{"formula": "Nd2MgNiO6 (neodymium magnesium nickel oxide)", "sg": "R-3", "xc": "r²SCAN+U", "density [g/cm³]": 7.01, "energy above competing phases [meV/atom]": -3}